* cobalt nickel silicide Co₃NiSi₈ (Pmmm): LDA density of states within about 0.4 eV of the Fermi level 0.272 states/eV per atom
* titanium platinum silicide TiPtSi (F-43m), (110) slab, thickness t = 10.4 Å: revTPSS ionization energy 4.16 eV
* hexagonal antiperovskite NaBa₃N: rev-vdW-DF2 density of states within about 0.2 eV of the Fermi level 0.699 states/eV per atom
* Ta2TiC3 (I4/mmm), (110) surface, 8.8 Å film: r2SCAN density of states within about 0.2 eV of the Fermi level 0.223 states/eV per atom